DFT results

PBEsol gives MnTa5 (space group #65) ((001)-plane biaxial strain: -1.5%) a volume of 16.2 Å³ per atom.
HSE06 gives Al3SiCP2N (space group #8) a volume of 14.7 Å³ per atom.